DFT results

| crystal | space group | system | functional | remark | result |
|---|---|---|---|---|---|
| C-type Y$_2$O$_3$ | - | $\mathrm{Pd_{Y}}$ center, at the 8a Wyckoff position with 6 O nearest neighbours, average distance 2.28 Å | DD-RSH-CAM | this charge state isn't settled | distance from the Pd atom to its nearest neighbour, O (charge +3) 1.95 Å; displacement of the Pd atom from the lattice site (charge +3) 0.28 Å; distance from the Pd atom to its nearest neighbour, O (charge +2) 1.97 Å; displacement of the Pd atom from the lattice site (charge +2) 0.09 Å |
| one antimony atom incorporated on the iridium sublattice of IrSi at 0.8 Å below the silicon-terminated (011) face | - | b < a < c setting, Sb relaxes off-site | RPBE on rescaled rev-vdW-DF2 geometries | the same calculation in rev-vdW-DF2 missed its lab check on pure metals; metastable, as the impurity lies lower away from the site; reference state: a whole plane shifted sideways, so it may depend on the slab's size; reference state: metastable, as a structure with a displaced host atom lies lower | segregation energy (from the like site 3.5 Å deep, negative if this site is favored) -2.01 eV |
| bare NiSi(010), in the setting Pnma, whose b is the shortest axis | - | C atom (in C4F5; bonded to 2 F and C, and to Si of the surface) of reacted hexafluorobutadiene (split into C4F5 (on Ni and Si) and F (on Si)), coverage 0.89 per nm² | r2SCAN+rVV10 | the thin slab distorts; the surface is metastable, as it has a lower form; other products may be lower | shortest bond length C-F 1.36 Å; longest bond length C-F 1.42 Å; bond length C-C 1.54 Å; bond length C-Si (to the surface) 1.97 Å; height above the adsorbate-free surface's top heavy atom 1.7 Å |
| Cl atom transfer from adsorbed SiCl$_2$OH to the Si-terminated (112) surface of tetragonal MoSi$_2$, leaving SiClOH* | - | - | harmonic transition-state theory on RPBE//rev-vdW-DF2 | the saddle has no imaginary mode on a rigid slab | log10 of the forward rate constant in s⁻¹ (200 °C) 11.5; log10 of the forward rate constant in s⁻¹ (300 °C) 11.8; log10 of the forward rate constant in s⁻¹ (400 °C) 12.0; log10 of the backward rate constant in s⁻¹ (300 °C, per site at unit coverages) 7.3 |
| free-standing (110) film of 16 cation layers cut from zinc blende (F-43m) GaN | - | 4.5 x 4.5 x 4.5 Å reference cell for hkl, uncovered surfaces | r2SCAN+rVV10 | not checked against measurements | mean bond length in cation layer 1 (counted from the surface, mean of both faces) 1.868 Å; mean bond length in cation layer 2 (counted from the surface, mean of both faces) 1.949 Å; mean bond length in cation layer 3 (counted from the surface, mean of both faces) 1.954 Å; mean bond length in cation layer 4 (counted from the surface, mean of both faces) 1.948 Å; mean bond length in cation layer 5 (counted from the surface, mean of both faces) 1.948 Å; mean bond length in cation layer 6 (counted from the surface, mean of both faces) 1.948 Å |
| 4H-SiC | P63mc | vacancy of Si, 4H polytype, charge -1, spin 3/2, on the hexagonal site of Si, about C3v symmetry, nucleus: C with 4 Si at 1.88 to 1.91 Å, 2.96 Å from the atom with the most spin, mean of 6 alike | r2SCAN on HSE06 geometries | - | net spin on the atom (in its Voronoi cell) 0.037 electrons |
| the reaction Ni(EtCp)* → Ni(cyclo[C(CHCH3)CHCHCHCH])* + H* on Al/Ni-terminated NiAl(110) | - | - | rev-vdW-DF2 | this method missed its lab check | activation barrier from the adsorbed reactant 1.03 eV |
| gas-phase dissociation ZnCl(Me-amd)⁺ → Zn(Me-amd)⁺ + Cl | - | Me-amd: N,N'-dimethylacetamidinato | ωB97M-V//ωB97X-D3(BJ) | not checked against measurements | dissociation energy at 0 K 3.41 eV |
| amorphous Ga2O3 | - | Ga atom (bonded to 5 O; 3.71 Å from the defect) at interstitial H (charge -1; as H on metal; nearest metals Ga at 1.6 Å, Ga at 2.8 Å, Ga at 2.9 Å, Ga at 3.0 Å and Ga at 3.2 Å) | HSE06 on r2SCAN geometries | such values missed their lab check; a learned potential made the glass; usually not the lowest form at this charge; the sign means little, as η is near 1 | quadrupole coupling C_Q of ⁷¹Ga 20.2 MHz |
| gas-phase reaction PMe2(nPr) → PMe2 + nPr | - | - | PBE0-D3(BJ) | - | P-C distance to the leaving ligand in the reactant 1.847 Å; total Wiberg-Mayer bond order to the leaving ligand 0.96; relaxed force constant of the bond that breaks 281 N/m; Bader charge on the leaving ligand in the reactant -0.50 e; electronic dissociation energy to unrelaxed fragments 339 kJ/mol |
| anatase-phase TiO$_2$ with 1 Mg substituted for Ti and 1 O atom removed in a cell of 8 formula units | - | most stable configuration found, cell and ions fully relaxed, Cm symmetry | r2SCAN+rVV10 | not checked against measurements; the anatase cell is probably only metastable | mean bond length of Ti 1.916 Å; shortest bond of Ti 1.768 Å; effective coordination number of Ti 5.4; largest displacement of Ti from its ideal site 0.30 Å; mean bond length of Mg 2.014 Å; shortest bond of Mg 1.957 Å |
| F at the Σ9 (221)[1-10] symmetric tilt grain boundary in bcc Mo | - | one solute atom per 0.89 nm² | RPBE | only its sign in r2SCAN was checked against measurements | Rice-Wang change in the work of separation per solute atom (negative if embrittling) (solute at its most stable site on either fracture surface) -3.15 eV |
| Si-rich a-SiN:H (13% H) containing one added Ru atom | - | charge state +1, averaged over the lowest-energy site in each cell | r²SCAN | the glass is a bond-switching model | net spin moment 1 μB |
| wurtzite CoO(0001) with 5.7 bridging OH per nm² (a model of cobalt's native oxide) | - | reaction [C2H3O2]* + Ru(EtCp)2 → EtCp* + [C2H3O2]Ru(EtCp)* (Ru(EtCp)2 = bis(ethylcyclopentadienyl)ruthenium) at a full inhibitor layer of acetic acid (bound by AcOH + OH* → C2H3O2* + H2O; 5.7 per nm²), less one molecule per cell,, 1.40 nm² cell, gas at 10 Pa | transition-state theory on r2SCAN+rVV10 | not checked against measurements; from a constrained structure, not a true saddle; the final products' energy is unknown; with estimated vibrations | log10 of the net rate per site in s⁻¹, ignoring competing reactions (150 °C) -45.6; log10 of the net rate per site in s⁻¹, ignoring competing reactions (250 °C) -37.2; log10 of the net rate per site in s⁻¹, ignoring competing reactions (350 °C) -31.5 |
| reaction Ru(cymene)(tmm)(g) + 28 N2O(g) → Ru(s) + 14 CO2(g) + 10 H2(g) + 28 N2(g) | - | cymene: p-cymene, tmm: trimethylenemethane | ωB97M-V with measured sublimation enthalpies | this method missed its lab check | reaction enthalpy at 298 K -83.68 eV |
| zinc-blende GaAs | F$\bar{4}$3m | $\mathrm{Si_{As}}$–$\mathrm{H_{i}}$ pair, charge 0, nearly C3v symmetry, local vibrational mode: the highest of 6, mainly a stretch of Si-H | r²SCAN | rough, as the stretch pulls hard on its neighbours | harmonic wavenumber 2196 cm-1; harmonic wavenumber (64-site cell, one k-point) 2174 cm-1; harmonic wavenumber (D in place of the defect's H) 1565 cm-1 |